DFT results

CuPt7 (Fm-3m) / LAK (remark: doubtful: it includes the strain energy of another functional's geometry) / formation energy per atom -0.07 eV atom⁻¹